Crystal; Symmetry; Case; Method; Mean nearest-neighbour distance [Å]; Extent of the slab's atomic coordinates along the surface normal [Å]; Shortest interatomic distance [Å]
TaNiGa; No. 187; (11-20)-oriented surface, film thickness 6.2 Å; r2SCAN meta-GGA; 2.479; 4.571; 2.313
La4Ga2Al; R-3m; (10-11) surface, 13.3 Å film; r2SCAN meta-GGA; 3.089; 12.40; 2.969
SrCuP; No. 187; (11-20)-oriented surface, film thickness 14.1 Å; r2SCAN meta-GGA; 2.540; 12.41; 2.215
BaBiS2F; P4/nmm; (100) surface, 4.2 Å film; HSE06 hybrid DFT; 2.518; 4.515; 2.425
CoAsTe; No. 198; (001)-oriented surface, film thickness 8.9 Å; HSE06 hybrid DFT; 2.374; 7.505; 2.275
Ta2Pt; No. 139; (001)-oriented surface, film thickness 12.7 Å; r2SCAN meta-GGA; 2.825; 10.41; 2.825
LaFeAl4; Pmma; (001) surface, 13.8 Å film; r2SCAN meta-GGA; 2.558; 12.21; 2.305
Cs2MnF2Cl4; No. 139; (100)-oriented surface, film thickness 10.3 Å; HSE06 hybrid DFT; 2.387; 10.08; 1.792
TlCdInBr6; P312; (11-20) surface, 10.5 Å film; HSE06 hybrid DFT; 2.688; 10.83; 2.537
MgIr2Sn2; No. 164; (0001)-oriented surface, film thickness 10.8 Å; r2SCAN meta-GGA; 2.695; 9.019; 2.666
KFeCl4; P21/c; (001) surface, 14.6 Å film; HSE06 hybrid DFT; 2.385; 13.86; 2.187
MgCdSeTe; R3m; (11-20) surface, 4.4 Å film; HSE06 hybrid DFT; 2.586; 2.990; 2.496
TaNbWMo3; No. 11; (001)-oriented surface, film thickness 8.5 Å; r2SCAN meta-GGA; 2.646; 7.582; 2.555
YCoRuGe2; No. 119; (100)-oriented surface, film thickness 4.0 Å; DFT (PBEsol); 2.459; 3.446; 2.383
In4N3As; P3m1; (11-20) surface, 5.5 Å film; r2SCAN meta-GGA; 2.169; 4.953; 2.063
Ti2Fe; I4/mmm; (101) surface, 8.4 Å film; r2SCAN meta-GGA; 2.409; 7.519; 2.282